crystal	symmetry	system	functional	remark	result
zinc molybdenum oxide (ZnMoO4)	No. 13	As substituting for Zn (As_Zn), 1 in every 4 substituted	DFT (PBEsol)	-	net spin moment of the cell 1 μB
BaRhSbO6	No. 149	S substituting for O (S_O), x_S = 16.7%	vdW-DF-cx	-	net spin moment of the cell 2 μB; largest spin moment on one atom 0.905 μB
In6AlP2As5	Cm	neutral In-on-P antisite (next to 4 In), 42-atom cell	BEEF-vdW	doubtful: the moment doesn't fit the electron count, so bands are partly filled on this k-mesh	net spin moment of the cell 0.933 μB; largest spin moment on one atom 0.119 μB
MgH4O2I2	No. 12	Te substituting for I (Te_I), 1 in every 6 substituted	r²SCAN+D3(BJ)	-	net spin moment of the cell 1 μB; largest spin moment on one atom 0.396 μB